DFT results

* FeSbO2At (P2_1/m): r²SCAN+rVV10 effective mass of electrons in the layer plane 3.2 m_e, electron density-of-states effective mass 5.8 m_e, effective density of states in the conduction band at 300 K 3.5e+20 cm^-3, energy of the next same-spin conduction band above the lowest conduction band 0.00 eV, effective mass (holes) 1.4 m_e, hole eff. mass (in-plane) 0.93 m_e
* UAsSe4 (P2/m): r²SCAN+rVV10 effective mass of electrons in the layer plane 3.2 m_e, electron density-of-states effective mass 6.4 m_e, effective density of states in the conduction band at 300 K 4e+20 cm^-3, energy of the next same-spin conduction band above the lowest conduction band 0.09 eV, effective mass (holes) 0.98 m_e, hole eff. mass (in-plane) 0.75 m_e